Calculated properties

TaMnIr2 (I4/mmm)
functional: DFT-r2SCAN
sizes of spin moments (with spin-orbit coupling, Mn): 3.87 μB

K2Cu2TeO6 (C2/m)
functional: r2SCAN+U
sizes of spin moments (with spin-orbit coupling, Cu): 0.68 μB

CsRb2CeI8 (P2/m)
functional: r2SCAN+rVV10
sizes of spin moments (with spin-orbit coupling, Ce): 0.27 μB
net spin moment (with spin-orbit coupling): 0.19 μB per formula unit

GdCoTeO6 (P-31c)
functional: r2SCAN+U
sizes of spin moments (with spin-orbit coupling, Gd): 6.85 μB
net spin moment (with spin-orbit coupling): 6.97 μB per formula unit

BaTa(PO4)2 (C2/m)
functional: DFT-r2SCAN
sizes of spin moments (with spin-orbit coupling, Ta): 0.37 μB

Y5Si2Sb (I4/mcm)
functional: DFT-r2SCAN
sizes of spin moments (with spin-orbit coupling, Y): 0.16 μB
net spin moment (with spin-orbit coupling): 1.98 μB per formula unit

PbNb2F11 (Ibam)
functional: DFT-r2SCAN
sizes of spin moments (with spin-orbit coupling, Nb): 0.24 μB
net spin moment (with spin-orbit coupling): 0.99 μB per formula unit

Rb4Sc3PaSe8 (R-3m)
functional: r2SCAN+rVV10
sizes of spin moments (with spin-orbit coupling, Pa): 0.98 μB
net spin moment (with spin-orbit coupling): 1.62 μB per formula unit

FeCuSb (C2/m)
functional: DFT-r2SCAN
sizes of spin moments (with spin-orbit coupling, Fe): 2.69 μB

TlSn2VCl8 (P-1)
functional: r2SCAN+U+rVV10
sizes of spin moments (with spin-orbit coupling, V): 1.74 μB
net spin moment (with spin-orbit coupling): 2.00 μB per formula unit

Cs2PaI2Cl4 (I4/mmm)
functional: r2SCAN+rVV10
sizes of spin moments (with spin-orbit coupling, Pa): 0.86 μB
net spin moment (with spin-orbit coupling): 0.94 μB per formula unit

TaCo (Pnma)
functional: DFT-r2SCAN
sizes of spin moments (with spin-orbit coupling, Co): 0.97 μB

Cs4PaU3O12 (Im-3m)
functional: r2SCAN+U
sizes of spin moments (with spin-orbit coupling, U): 0.88 μB

K3BiNi2O6 (C2/m)
functional: r2SCAN+U
sizes of spin moments (with spin-orbit coupling, Ni): 1.71 μB

Sr2CrTaO6 (I4/m)
functional: r2SCAN+U
sizes of spin moments (with spin-orbit coupling, Cr): 2.38 μB

K3CeTh2Se6 (C2/m)
functional: r2SCAN+rVV10
sizes of spin moments (with spin-orbit coupling, Ce): 1.10 μB

CdNpI6 (P-31m)
functional: r2SCAN+rVV10
sizes of spin moments (with spin-orbit coupling, Np): 3.00 μB

Na3Sc2PaTe6 (C2/m)
functional: r2SCAN+rVV10
sizes of spin moments (with spin-orbit coupling, Sc): 0.18 μB
sizes of spin moments (with spin-orbit coupling, Pa): 1.12 μB
net spin moment (with spin-orbit coupling): 1.82 μB per formula unit

LiPbPuBr6 (P-31c)
functional: r2SCAN+rVV10
sizes of spin moments (with spin-orbit coupling, Pu): 4.63 μB
net spin moment (with spin-orbit coupling): 4.86 μB per formula unit

Li2BaPu2O7 (I4/mmm)
functional: DFT-r2SCAN
sizes of spin moments (with spin-orbit coupling, Pu): 2.42 μB

BiCmRu2O7 (Imma)
functional: DFT-r2SCAN
sizes of spin moments (with spin-orbit coupling, Cm): 6.08 μB
sizes of spin moments (with spin-orbit coupling, Ru): 1.06 μB

Li2LaNpO2Se2 (P4mm)
functional: DFT-r2SCAN
sizes of spin moments (with spin-orbit coupling, Np): 3.18 μB

fluorite-type plutonium dihydride
functional: DFT-r2SCAN
sizes of spin moments (with spin-orbit coupling, Pu): 4.22 μB

Rb2CaMnI6 (R-3)
functional: r2SCAN+U+rVV10
sizes of spin moments (with spin-orbit coupling, Mn): 4.63 μB